- Hf6FeGe2 [P31m], neutral nitrogen interstitial defect, 27 atoms per supercell, pure elements as reference: PET-MAD-S 1.6 (machine-learned potential) energy of formation -2.84 eV